{"formula": "anatase TiO2 co-doped with 1 Ga and 1 Ta on Ti sites per 8 formula units", "case": "energetically most favorable arrangement found, stress-free cell (P-42m), referred to ideal anatase axes with a ≤ b, mechanically clamped single-domain response at 0 K", "xc": "DFT-LDA", "remark": "the same calculation in r2SCAN+rVV10 missed its lab check", "mean static permittivity": 36.2, "static permittivity along a": 42.9, "static permittivity along b": 42.9, "static permittivity along c": 22.9}
{"formula": "Lu-doped tetragonal (P42/nmc) Hf0.5Zr0.5O2 with Lu on 6.25% of cation sites and compensating vacancies on 1.56% of O sites", "case": "epitaxially strained to the (001) plane of the polar phase at 0% biaxial strain, in its own lowest-energy orientation, single Hf15Zr15Lu2O63 SQS", "xc": "r²SCAN", "remark": "the same calculation in r2SCAN+rVV10 missed its lab check; the tetragonal cell is distorted, and is tetragonal only on average", "mean static permittivity (at fixed strain)": 48.3, "static permittivity normal to the film (at fixed strain, with its fourfold axis in the film's plane)": 61.0, "lowest principal static permittivity (at fixed strain)": 20.6, "middle principal static permittivity (at fixed strain)": 39.0, "highest principal static permittivity (at fixed strain)": 85.4}
{"formula": "Ge-substituted Pca2₁ Hf0.5Zr0.5O2, 6.25% of cation sites", "case": "(111) epitaxial film, -1% biaxial strain, alloy modeled by one Hf15Zr15Ge2O64 SQS", "xc": "GGA-PBEsol", "remark": "not checked against measurements", "mean static permittivity (at fixed strain)": 24.8, "static permittivity normal to the film (at fixed strain)": 26.7, "mean optical permittivity": 5.29, "static permittivity along the long axis a (at fixed strain)": 20.3, "static permittivity along b (at fixed strain)": 27.0, "static permittivity along the polar axis c (at fixed strain)": 27.0}
{"formula": "indium-doped TiO2 anatase (2 In in place of titanium and 1 vacant oxygen site in 12 formula units)", "case": "lowest in energy of the arrangements tried, relaxed to σij = 0, P1 space group, ideal anatase frame with a ≤ b, one domain, fixed-strain response at 0 K", "xc": "DFT-LDA", "remark": "the same calculation in r2SCAN+rVV10 missed its lab check", "mean static permittivity": 33.6, "static permittivity along a": 35.6, "static permittivity along b": 43.6, "static permittivity along c": 21.4}